First-principles data

Within transition-state theory on rev-vdW-DF2//r2SCAN+rVV10, the reaction Mo(MeCp)(CO)2(NO) → O* + C8H7MoNO2* (Mo(MeCp)(CO)2(NO) = dicarbonyl(methylcyclopentadienyl)(nitrosyl)molybdenum) on clean tungsten (110) surface (1.13 nm² cell, gas at 10 Pa) (remark: this method missed its lab check on sticking probabilities; an upper limit; no saddle was found; the adsorbed molecule has a nearly broken bond) is found to have a log10(net TOF / s⁻¹) at 150 °C, without competing reactions of 4.2, a log10(net TOF / s⁻¹) at 250 °C, without competing reactions of 4.2, a log10(net TOF / s⁻¹) at 350 °C, without competing reactions of 4.1 and a log10(net TOF / s⁻¹) at 450 °C, without competing reactions of 4.1.
Within PBEsol on r2SCAN+rVV10 geometries, rutile-phase TiO2 containing 1 W in place of Ti and 2 N in place of O per 8 formula units (lowest arrangement found, stress-free, space group Cm, the ideal rutile cell's axes a ≤ b) (remark: this method missed its lab check) is found to have a clamped-ion permittivity ε∞,a of 8.03, an optical dielectric constant along the b axis of 8.03 and an ε^∞_cc of 9.23.